{"formula": "SrPd₄Ga₂Al", "sg": "R-3m, rhombohedral", "xc": "DFT (r2SCAN)", "interband ε2 (3 eV)": 5.3, "interband ε2 (5 eV)": 5.0}
{"formula": "NaGdRhH₆", "sg": "F-43m, cubic", "xc": "DFT (r2SCAN)", "interband ε2 (0.5 eV)": 8.0, "interband ε2 (0.75 eV)": 11, "interband ε2 (1 eV)": 6.1, "interband ε2 (1.25 eV)": 9.9, "interband ε2 (1.5 eV)": 6.0, "interband ε2 (2 eV)": 2.6}
{"formula": "Ir2CuAl8", "sg": "Immm", "xc": "DFT (r2SCAN)", "interband ε2 (3 eV)": 17, "interband ε2 (5 eV)": 13}
{"formula": "Zr₃Bi", "sg": "P4/mmm, tetragonal", "xc": "DFT (r2SCAN)", "interband ε2 (0.5 eV)": 65, "interband ε2 (0.75 eV)": 45, "interband ε2 (1 eV)": 30, "interband ε2 (1.25 eV)": 33, "interband ε2 (1.5 eV)": 30, "interband ε2 (2 eV)": 19}
{"formula": "YScAg₄", "sg": "P4/mmm, tetragonal", "xc": "DFT (r2SCAN)", "interband ε2 (3 eV)": 7.9, "interband ε2 (5 eV)": 6.0}
{"formula": "La2PdAl2", "sg": "C2/m", "xc": "DFT (r2SCAN)", "interband ε2 (0.5 eV)": 69, "interband ε2 (0.75 eV)": 57, "interband ε2 (1 eV)": 41, "interband ε2 (1.25 eV)": 32, "interband ε2 (1.5 eV)": 26, "interband ε2 (2 eV)": 22}
{"formula": "LaSc₅Ru₆", "sg": "Immm, orthorhombic", "xc": "DFT (r2SCAN)", "interband ε2 (3 eV)": 14, "interband ε2 (5 eV)": 12}
{"formula": "IrAu₄Zn₅", "sg": "P4/mmm, tetragonal", "xc": "DFT (r2SCAN)", "interband ε2 (3 eV)": 8.2, "interband ε2 (5 eV)": 5.1}